{"compound": "slab model of the orthorhombic Pca21 ZrO2 (100) surface (free-standing, 6 cation layers)", "system": "polar c axis, 1×2 surface cell (51 Å²), unpassivated, 2 Sm_Zr + 1 V_O per cell, Sm in the subsurface (second) cation layer", "method": "r2SCAN+rVV10", "remark": "not checked against measurements", "mean effective coordination number of Sm": 6.15, "mean bond length of Sm [Å]": 2.308, "mean Bader charge of Sm [e]": 2.10, "shortest distance from Sm to Sm [Å]": 3.66, "shortest distance from Sm to O vacancy [Å]": 1.94, "mean change in the bond vectors far from the dopants [Å]": 0.03}